formula, symmetry, case, method, remark, result
Ti2RhC, P63/mmc, -, AM05, -, DOS near EF (about ±0.2 eV) 0.524 states/eV per atom
monoclinic Br6 In1 Rh1, "C2, monoclinic", -, r2SCAN+D3(BJ), doubtful, harmonic mean of the directional hole effective masses 1.912 mₑ
tetragonal Au1 Ba4 C2 Na1 O10, "I-42m, tetragonal", at a pressure of 12 GPa, r2SCAN+rVV10, -, computed band gap 3.16 eV
Cd5SSe3Te, R3m, -2.4% uniaxial strain along [11-20], PET-MAD-S 1.6 (machine-learned potential), -, energy relative to the unstrained structure 2.356 meV/atom; uniaxial tensile stress (negative in compression) -1.065 GPa
orthorhombic Mo1 Pd2, "Immm, orthorhombic", -, DFT (PBEsol), -, compression modulus 253 GPa
rhombohedral ordered Mg0.4Zn0.6O, "R3m, rhombohedral", -, DFT (PBEsol), -, θD from elastic constants 446.1 K
monoclinic ordered InSe0.5S0.5, "P2/m, monoclinic", -, DFT (r2SCAN), -, harmonic mean of the directional hole effective masses 0.524 mₑ
tetragonal C2 Mn2 Sr1, "I4/mmm, tetragonal", -, DFT (PBEsol), doubtful: it relaxed to a cell whose proportions differ from the given one's by over 8%, compression modulus 115 GPa
tetragonal Hg1 K1 Na1 Te2, "I-4m2, tetragonal", -, PET-OMat-S (machine-learned potential), -, mean atomic volume 34.8 Å3/atom
rhombohedral La1 Mg2 Se6 Ta1, "R-3, rhombohedral", -, optB86b-vdW, doubtful, me* 0.44 mₑ
Ga7N2P4As, R3m, -, DFT (PBEsol), -, "elastic constant C44 46.40 GPa; Poisson's ratio from the Hill-averaged bulk and shear moduli 0.277; empirical Vickers hardness estimate 7.372 GPa; speed of sound (longitudinal, polycrystalline) 5.773 km s⁻¹; shear sound speed (polycrystalline) 3.208 km s⁻¹; θD from elastic constants 406.8 K"
rhombohedral Al1 B4 N5, "R3m, rhombohedral", -, DFT (r2SCAN), -, formation enthalpy -1.12 eV atom⁻¹
Ti2MoZr6N3, C2/m, -1% uniaxial strain along [010], PET-MAD-S 1.6 (machine-learned potential), -, lowest ω_opt(Γ) (< 0 if imaginary) 84.00 cm⁻¹
rhombohedral ordered Mg0.5Cd0.5S0.75Se0.25, "R3m, rhombohedral", -, PET-OMat-S (machine-learned potential), -, formation enthalpy -1.00 eV atom⁻¹
rhombohedral Cl6 Hg1 Na2 Sn1, "R3, rhombohedral", -, hybrid DFT (HSE06), -, lowest ω_opt(Γ) (< 0 if imaginary) 44.06 cm⁻¹
trigonal C1 Ge1 Nb1 Zr1, "P-3m1, trigonal", -, DFT-LDA, -, mean atomic volume 14.9 Å3/atom